Calculated properties

compound  space group  theory  remark  result
Ge$_{3}$MoN$_{3}$  P6$_{3}$/mmc  DFT (r2SCAN)  -  maximum local moment m$_{max}$ 0.43 μB; saturation magnetic polarisation J$_{s}$ 0.00 T; magnitude of the spin polarization at the Fermi level 0.00 %; energetic preference for ferromagnetism over the lowest-lying alternative ordering -5 meV per magnetic atom
SrRuO$_{5}$  P2$_{1}$/c  DFT (r2SCAN)  -  maximum local moment m$_{max}$ 0.81 μB; saturation magnetic polarisation J$_{s}$ 0.22 T
EuTiCr$_{3}$As$_{5}$  Cm  DFT (r2SCAN)  the magnetic order is undecided  maximum local moment m$_{max}$ 6.66 μB; saturation magnetic polarisation J$_{s}$ 0.59 T; magnitude of the spin polarization at the Fermi level 50 %; energetic preference for ferromagnetism over the lowest-lying alternative ordering -5 meV per magnetic atom
CaFe$_{2}$N$_{3}$  Cmc2$_{1}$  DFT (r2SCAN)  -  maximum local moment m$_{max}$ 2.83 μB; saturation magnetic polarisation J$_{s}$ 0.00 T; magnitude of the spin polarization at the Fermi level 0.00 %; energetic preference for ferromagnetism over the lowest-lying alternative ordering -329 meV per magnetic atom